With MS0, we obtain for Sc3MgO (Pm-3m, #221) a density of states within about 0.2 eV of the Fermi energy of 0.533 states/eV per atom.